1. MnP-type NiSi [Pnma]: RPBE density of states N(E) averaged over approximately EF ± 0.2 eV 0.291 states/eV per atom
2. α-Zr: DFT-LDA density of states N(E) averaged over approximately EF ± 0.2 eV 1.040 states/eV per atom
3. ordered Hf0.75Ti0.25N [Cmmm], -1% biaxial strain in the (100) plane: DFT-LDA density of states N(E) averaged over approximately EF ± 0.2 eV 0.348 states/eV per atom
4. Zn5Ga [P-6m2]: PBEsol+D3(BJ) (remark: doubtful: the k-mesh, or the interpolation on it, may be too coarse) density of states N(E) averaged over approximately EF ± 0.2 eV 0.272 states/eV per atom
5. rock-salt InSb: GGA-PBEsol density of states N(E) averaged over approximately EF ± 0.2 eV 0.622 states/eV per atom, average vF 9.982 10⁵ m/s
6. ordered Si0.5Ge0.5 [P63/mmc], on the lattice of SiSn: revPBE density of states N(E) averaged over approximately EF ± 0.2 eV 0.555 states/eV per atom
7. NbWS3Se [P3m1], -2.4% biaxial strain in the (0001) plane: GFN1-xTB (tight binding) density of states N(E) averaged over approximately EF ± 0.2 eV 0.741 states/eV per atom, strain energy 11.32 meV/atom, mean in-plane stress (negative in compression) -4.771 GPa
8. ordered Mg0.5Zn0.5 [R-3m], at 5 GPa: r2SCAN+D3(BJ) density of states N(E) averaged over approximately EF ± 0.2 eV 0.332 states/eV per atom, average vF 12.40 10⁵ m/s
9. ordered In0.5Ga0.5As0.5Sb0.5 [R3m], -1% biaxial strain in the (0001) plane: DFT-LDA density of states N(E) averaged over approximately EF ± 0.2 eV 0.117 states/eV per atom, strain energy 1.891 meV/atom, mean in-plane stress (negative in compression) -1.046 GPa
10. Sr2HfFeO6 [Fm-3m], +1.6% biaxial strain in the (001) plane: GGA-PBEsol density of states N(E) averaged over approximately EF ± 0.2 eV 0.376 states/eV per atom, near-EF spin polarization -99.99 %, maximum local spin moment 1.665 Bohr magnetons
11. Sr2ZrNbO6 [P4/mmm], at 4.5 GPa: GGA-PBE density of states N(E) averaged over approximately EF ± 0.2 eV 0.206 states/eV per atom
12. Fe6CoPt [Amm2]: PW91 density of states N(E) averaged over approximately EF ± 0.2 eV 0.631 states/eV per atom, near-EF spin polarization -41.42 %, maximum local spin moment 2.740 Bohr magnetons
13. A15 Mo3Ga: GGA-PBEsol density of states N(E) averaged over approximately EF ± 0.2 eV 0.462 states/eV per atom
14. ScPt [Pm-3m], on the lattice of ScAg: revPBE (remark: doubtful) density of states N(E) averaged over approximately EF ± 0.2 eV 0.620 states/eV per atom, average vF 7.327 10⁵ m/s
15. Sn2S3Se [P3m1], on the lattice of W2S3Se: r2SCAN+D3(BJ) density of states N(E) averaged over approximately EF ± 0.2 eV 0.333 states/eV per atom
16. MnNiAsBr [P3m1], at 4 GPa: GGA-PBEsol density of states N(E) averaged over approximately EF ± 0.2 eV 0.498 states/eV per atom, average vF 2.916 10⁵ m/s, near-EF spin polarization 43.76 %, maximum local spin moment 3.084 Bohr magnetons
17. NaGaSeTe [P63mc], on the lattice of InGaSeTe: PBE+D3(BJ) density of states N(E) averaged over approximately EF ± 0.2 eV 0.921 states/eV per atom
18. Ga4N3As [Pmm2], +1.5% shear strain between [010] and [100]: DFT-LDA density of states N(E) averaged over approximately EF ± 0.2 eV 0.088 states/eV per atom
19. MgBNi3 [Pm-3m], on the lattice of MgCNi3: revTPSS density of states N(E) averaged over approximately EF ± 0.2 eV 0.724 states/eV per atom, maximum local spin moment 0.000 Bohr magnetons
20. TiMoSSe3 [P3m1], on the lattice of TaMoSSe3: GGA-PBE (remark: doubtful) density of states N(E) averaged over approximately EF ± 0.2 eV 0.167 states/eV per atom
21. HgCuAs [P4/nmm], at 6 GPa: vdW-DF-C09 density of states N(E) averaged over approximately EF ± 0.2 eV 0.331 states/eV per atom
22. Zr2CN [P4/mmm], +3% biaxial strain in the (100) plane, other dimensions held: PBEsol+SOC density of states N(E) averaged over approximately EF ± 0.2 eV 0.269 states/eV per atom, average vF 7.736 10⁵ m/s
23. Pt5PdGe2Si [Pm]: GGA-PBE density of states N(E) averaged over approximately EF ± 0.2 eV 0.233 states/eV per atom
24. rock-salt HfN [Fm-3m]: GGA-PBE density of states N(E) averaged over approximately EF ± 0.2 eV 0.316 states/eV per atom, average vF 10.52 10⁵ m/s
25. ZrSi3C2Ge2 [P3m1], at 6 GPa: rev-vdW-DF2 density of states N(E) averaged over approximately EF ± 0.2 eV 0.422 states/eV per atom
26. Sb2S2Te [I4/mmm]: LAK (remark: doubtful) density of states N(E) averaged over approximately EF ± 0.2 eV 0.091 states/eV per atom
27. GeSb2Se2Te2 [R-3m]: r2SCAN+rVV10 density of states N(E) averaged over approximately EF ± 0.2 eV 0.114 states/eV per atom
28. TiAl2 [Cmmm], +0.75% uniaxial strain along [001]: WC density of states N(E) averaged over approximately EF ± 0.2 eV 0.445 states/eV per atom
29. InBP2 [P-3m1], on the lattice of ScBP2: rev-vdW-DF2 density of states N(E) averaged over approximately EF ± 0.2 eV 0.346 states/eV per atom
30. cubic perovskite SrNbO3 [Pm-3m], +1% biaxial strain in the (001) plane: LDA+SOC density of states N(E) averaged over approximately EF ± 0.2 eV 0.253 states/eV per atom
31. D023 HfAl3 [I4/mmm], +1% uniaxial strain along [001]: GGA-PBE density of states N(E) averaged over approximately EF ± 0.2 eV 0.272 states/eV per atom
32. Ta2PdS6, sheet: DFT-LDA density of states N(E) averaged over approximately EF ± 0.2 eV 0.151 states/eV per atom